Within DFT (PBEsol), the (100) surface of Co2ZrSi2 in I4/mmm, No. 139 (7.4 Å thick layer) is found to have a mean nearest-neighbour (NN) spacing of 2.322 angstrom, a distance between the top and bottom atomic planes of the slab of 5.848 angstrom and a minimum distance between any two atoms of 2.188 angstrom. The (110) surface of WGeSi in I4mm, No. 107 (11.5 Å thick layer) was studied in DFT (PBEsol), where its mean nearest-neighbour (NN) spacing equals 2.550 angstrom, its distance between the top and bottom atomic planes of the slab equals 9.584 angstrom and its minimum distance between any two atoms equals 2.482 angstrom. The (10-10) surface of wurtzite ZnS in P63mc, No. 186 (6.6 Å thick layer) was studied in DFT (PBEsol), where its mean nearest-neighbour (NN) spacing equals 2.243 angstrom, its distance between the top and bottom atomic planes of the slab equals 4.744 angstrom and its minimum distance between any two atoms equals 2.205 angstrom. Within DFT (PBE), the (111) surface of NiSi2 in Fm-3m, No. 225 (6.3 Å thick layer) is found to have a mean nearest-neighbour (NN) spacing of 2.328 angstrom, a distance between the top and bottom atomic planes of the slab of 4.436 angstrom and a minimum distance between any two atoms of 2.327 angstrom. The (100) surface of YScPb in I4/mmm, No. 139 (4.5 Å thick layer) was studied in DFT (PBE), where its mean nearest-neighbour (NN) spacing equals 3.061 angstrom, its distance between the top and bottom atomic planes of the slab equals 2.478 angstrom and its minimum distance between any two atoms equals 3.013 angstrom. The (100) surface of GdFe2Ge2 in I4/mmm, No. 139 (6.0 Å thick layer) was studied in DFT (PBEsol), where its mean nearest-neighbour (NN) spacing equals 2.414 angstrom, its distance between the top and bottom atomic planes of the slab equals 4.375 angstrom and its minimum distance between any two atoms equals 2.226 angstrom. Within DFT (r2SCAN), the (010) surface of ordered Ta0.5Nb0.5As2 in Cm, No. 8 (5.1 Å thick layer) is found to have a mean nearest-neighbour (NN) spacing of 2.546 angstrom, a distance between the top and bottom atomic planes of the slab of 3.948 angstrom and a minimum distance between any two atoms of 2.436 angstrom. Within DFT (PBE), the (100) surface of LiCu2P2 in I4/mmm, No. 139 (7.8 Å thick layer) is found to have a mean nearest-neighbour (NN) spacing of 2.318 angstrom, a distance between the top and bottom atomic planes of the slab of 6.126 angstrom and a minimum distance between any two atoms of 2.147 angstrom. Within DFT (PBE), the (11-20) surface of rhombohedral Sb in R-3m, No. 166 (10.9 Å thick layer) is found to have a mean nearest-neighbour (NN) spacing of 2.848 angstrom, a distance between the top and bottom atomic planes of the slab of 8.425 angstrom and a minimum distance between any two atoms of 2.753 angstrom. Within PBE+D3(BJ), a 2D form of PdTaNbSe6 in Cm, No. 8 (1 monolayer) is found to have a mean nearest-neighbour (NN) spacing of 2.533 angstrom, a thickness between the outermost atoms of 3.949 angstrom, a unit-cell parameter a of 3.347 angstrom and a b of 18.79 angstrom. The (010) surface of CaSn in Cmcm (22.6 Å film) was studied in DFT (LDA), where its mean nearest-neighbour (NN) spacing equals 3.032 angstrom, its distance between the top and bottom atomic planes of the slab equals 19.73 angstrom and its minimum distance between any two atoms equals 2.879 angstrom. The (11-20) surface of Al2PSb in R3m (10.3 Å film) was studied in DFT (PBEsol), where its mean nearest-neighbour (NN) spacing equals 2.427 angstrom, its distance between the top and bottom atomic planes of the slab equals 9.215 angstrom and its minimum distance between any two atoms equals 2.325 angstrom. Within DFT (PBEsol), the (11-20) surface of delafossite PdCoO2 in R-3m (7.0 Å film) is found to have a mean nearest-neighbour (NN) spacing of 1.880 angstrom, a distance between the top and bottom atomic planes of the slab of 5.592 angstrom and a minimum distance between any two atoms of 1.826 angstrom. Within DFT (PBE), the (11-20) surface of InGaP2 in P3m1 (4.0 Å film) is found to have a mean nearest-neighbour (NN) spacing of 2.365 angstrom, a distance between the top and bottom atomic planes of the slab of 2.636 angstrom and a minimum distance between any two atoms of 2.314 angstrom. A 2D form of ordered W0.5Mo0.5S1.5Se0.5 in Cm, No. 8 (2-layer-thick film) was studied in PBE+D3(BJ), where its mean nearest-neighbour (NN) spacing equals 2.422 angstrom, its thickness between the outermost atoms equals 9.467 angstrom and its mean interlayer d-spacing equals 6.170 angstrom. The (010) surface of ordered Ga0.25Al0.75As0.75Sb0.25 in Cm, No. 8 (8.1 Å thick layer) was studied in DFT (LDA), where its mean nearest-neighbour (NN) spacing equals 2.448 angstrom, its distance between the top and bottom atomic planes of the slab equals 7.005 angstrom and its minimum distance between any two atoms equals 2.402 angstrom. A thin film exposing the (11-20) face of ordered In0.5Al0.5P (approx. thickness: 8 Å, orientation: {110} (parent cubic basis), substitution: N for outermost P) was studied in DFT (PBE), where its mean nearest-neighbour (NN) spacing equals 2.184 angstrom, its thickness between the outermost atoms equals 6.134 angstrom and its nearest-neighbor distance between a substituted site and the rest of the film equals 1.831 angstrom. Within DFT (PBEsol), the (001) surface of PbCl2-type ThS2 (8.6 Å thick layer) is found to have a mean nearest-neighbour (NN) spacing of 2.759 angstrom, a distance between the top and bottom atomic planes of the slab of 8.558 angstrom and a minimum distance between any two atoms of 2.758 angstrom. Within DFT (PBE), the (11-20) surface of ordered Ga0.5Al0.5Sb0.25As0.75 in R3m, No. 160 (10.4 Å thick layer) is found to have a mean nearest-neighbour (NN) spacing of 2.494 angstrom, a distance between the top and bottom atomic planes of the slab of 9.349 angstrom and a minimum distance between any two atoms of 2.440 angstrom. The (101) surface of HfNbO4 in P4/mmm (8.7 Å film) was studied in DFT (PBE), where its mean nearest-neighbour (NN) spacing equals 2.134 angstrom, its distance between the top and bottom atomic planes of the slab equals 7.349 angstrom and its minimum distance between any two atoms equals 2.067 angstrom. The (110) surface of MoReS2Te2 in Imm2, No. 44 (10.1 Å thick layer) was studied in DFT (PBEsol), where its mean nearest-neighbour (NN) spacing equals 2.450 angstrom, its distance between the top and bottom atomic planes of the slab equals 9.137 angstrom and its minimum distance between any two atoms equals 2.272 angstrom. The (11-20) surface of NaNbO3 in R3c (8.1 Å film) was studied in DFT (LDA), where its mean nearest-neighbour (NN) spacing equals 1.931 angstrom, its distance between the top and bottom atomic planes of the slab equals 8.835 angstrom and its minimum distance between any two atoms equals 1.730 angstrom. Within DFT (PBEsol), the (100) surface of Al4N3F3 in C2, No. 5 (12.2 Å thick layer) is found to have a mean nearest-neighbour (NN) spacing of 1.857 angstrom, a distance between the top and bottom atomic planes of the slab of 11.49 angstrom and a minimum distance between any two atoms of 1.799 angstrom. Within DFT (PBEsol), the (11-20) surface of TaWC in P3m1, No. 156 (4.6 Å thick layer) is found to have a mean nearest-neighbour (NN) spacing of 2.075 angstrom, a distance between the top and bottom atomic planes of the slab of 3.078 angstrom and a minimum distance between any two atoms of 2.039 angstrom. Within PBE+D3(BJ), a 2D form of ordered InSe0.5S0.5 in P-3m1, No. 164 (1 monolayer) is found to have a mean nearest-neighbour (NN) spacing of 2.599 angstrom, a thickness between the outermost atoms of 5.289 angstrom and a unit-cell parameter a of 3.948 angstrom. The (10-10) surface of hexagonal InGaO3 in P63/mmc, No. 194 (8.6 Å thick layer) was studied in DFT (PBEsol), where its mean nearest-neighbour (NN) spacing equals 1.965 angstrom, its distance between the top and bottom atomic planes of the slab equals 7.837 angstrom and its minimum distance between any two atoms equals 1.826 angstrom. The (100) surface of orthorhombic PtSi in Pnma (8.4 Å film) was studied in DFT (PBEsol), where its mean nearest-neighbour (NN) spacing equals 2.384 angstrom, its distance between the top and bottom atomic planes of the slab equals 7.298 angstrom and its minimum distance between any two atoms equals 2.347 angstrom. Within DFT (PBEsol), the (10-10) surface of wurtzite GaN in P63mc (8.3 Å film) is found to have a mean nearest-neighbour (NN) spacing of 1.874 angstrom, a distance between the top and bottom atomic planes of the slab of 6.389 angstrom and a minimum distance between any two atoms of 1.812 angstrom. The (11-20) surface of AlB2-type VB2 in P6/mmm, No. 191 (7.5 Å thick layer) was studied in DFT (PBE), where its mean nearest-neighbour (NN) spacing equals 1.896 angstrom, its distance between the top and bottom atomic planes of the slab equals 6.030 angstrom and its minimum distance between any two atoms equals 1.683 angstrom. Within DFT (r2SCAN), the (11-20) surface of Ca2N in R-3m, No. 166 (8.9 Å thick layer) is found to have a mean nearest-neighbour (NN) spacing of 2.287 angstrom, a distance between the top and bottom atomic planes of the slab of 7.116 angstrom and a minimum distance between any two atoms of 2.202 angstrom. Within DFT (PBE), the (100) surface of InAlN2 in Pna21 (5.8 Å film) is found to have a mean nearest-neighbour (NN) spacing of 1.879 angstrom, a distance between the top and bottom atomic planes of the slab of 3.904 angstrom and a minimum distance between any two atoms of 1.779 angstrom. Within DFT (PBE), the (100) surface of RuAl2 in I4/mmm (6.3 Å film) is found to have a mean nearest-neighbour (NN) spacing of 2.551 angstrom, a distance between the top and bottom atomic planes of the slab of 4.687 angstrom and a minimum distance between any two atoms of 2.501 angstrom.